DFT results

Q: What does optB88-vdW//rev-vdW-DF2 give for the reaction CH2C(CH)O* → CH2CO* + CH* on Ir(111) (remark: not checked against measurements)?
A: The energy of reaction with all species adsorbed separately is -0.68 eV.

Task: estimate the r2SCAN+rVV10//rev-vdW-DF2 result for the reaction SiF2CH3* → SiFCH3* + F* on Si-terminated hexagonal MoSi2(10-11) (remark: not checked against measurements).
Answer: energy of reaction with all species adsorbed separately -0.20 eV

Q: What does optB88-vdW//rev-vdW-DF2 give for *AlH(CH3)2Cl + *NiCl → *AlH(CH3)Cl + *Ni(CH3)Cl on the mixed Al/Ni-terminated NiAl(110) surface (remark: this method puts whole depositions too far uphill)?
A: The energy of reaction with all species adsorbed separately is -0.69 eV.

Q: What does RPBE//rev-vdW-DF2 give for splitting of chemisorbed SiBr2Cl2 into adsorbed SiBrCl2 and a bromine adatom on Si-terminated TaSi2(10-12) (remark: not checked against measurements)?
A: The energy of reaction with all species adsorbed separately is -0.75 eV.

Task: estimate the optB88-vdW//rev-vdW-DF2 result for the decomposition of Al(CH3)* to Al* + CH3* over Rh(111) (remark: this method puts whole depositions too far uphill).
Answer: energy of reaction with all species adsorbed separately 0.70 eV

Task: estimate the rev-vdW-DF2 result for detachment of CH3C(O)CHC(CH2)O from the Mo adatom of Mo(CH3C(O)CHC(CH2)O)* on Mo(321), with CH3C(O)CHC(CH2)O remaining on the surface (remark: this method puts whole depositions too far uphill).
Answer: energy of reaction with all species adsorbed separately 0.03 eV

Task: estimate the optB88-vdW//r2SCAN+rVV10 result for the reaction Ru(tmm)(CO)3 → Ru(tmm)(CO)3* (between the inhibitors; Ru(tmm)(CO)3 = tricarbonyl(trimethylenemethane)ruthenium) at a full inhibitor layer of isopropanol (bound by iPrOH → C3H7O* + ½ H2; 3.8 per nm²) on Ru (0001), bare (supercell area of 1.57 nm²) (remark: not checked against measurements; other bonds change too).
Answer: reaction energy from the separated reactants to the adsorbed products -1.33 eV

Q: What does optB88-vdW//r2SCAN+rVV10 give for the reaction N-H* + SiH3(NiPr2) → N-SiH2(NiPr2)* + H2 (SiH3(NiPr2) = (diisopropylamino)silane) on a-Si3N4 with 4.3 NH2/nm² and 4.3 NH/nm² (supercell area of 1.16 nm²) (remark: not checked against measurements; its edge-sharing tetrahedra may be unusually reactive; one patch of a glass that a learned potential made; the slab has a lower form)?
A: The reaction energy from the separated reactants to the adsorbed products is -1.05 eV, the reaction energy from the separated reactants to the separated products is -0.99 eV, the annealed-surface reaction energy, separated reactants to separated products is -1.25 eV and the gaseous product desorption energy is 0.06 eV.